DFT results

Compound  Space group  System  Method  Binding energy of one added H atom [eV]  Volume that one added H atom takes up [Å³]  Change of the cell's net moment with one H atom added [μB]
hexagonal MgGa2N2  P63/mmc  interstitial H atom (H_i)  r2SCAN  -1.78  1.5  1